First-principles data

Crystal	System	Functional	Remark	Result
a-InGaZnO₄ at a low density of 5.53 g/cm³	In atom (with a share of the trapped electrons; neighbours O at 2.16, 2.19 and 2.21 Å; nearest metal Zn at 2.99 Å; 2.16 Å from the defect) at an O vacancy holding one H (charge -1; as H on metal; the missing O was bonded to 1 In, 1 Ga and 2 Zn; nearest metals Ga at 1.9 Å, Zn at 2.0 Å, In at 2.2 Å, Zn at 2.7 Å and Ga at 3.5 Å)	r²SCAN	such values missed their lab check, which had only other elements; a learned potential made the glass; it may ionize in a larger cell; metals trap two of the electrons, and in HSE06 such forms are almost never as stable as charge +1	¹¹⁵In quadrupolar coupling constant C_Q -162 MHz; EFG tensor asymmetry 0.80
amorphous 2:1:1 indium-gallium-zinc oxide	In atom (bonded to 5 O; 2.90 Å from the defect) at interstitial H (charge +1; as a hydroxyl; nearest metals Ga at 2.5 Å, In at 2.6 Å, In at 2.6 Å, Zn at 2.8 Å and In at 2.9 Å)	HSE06 on r²SCAN geometries	such values missed their lab check, which had only other elements; a learned potential made the glass	¹¹⁵In quadrupolar coupling constant C_Q 167 MHz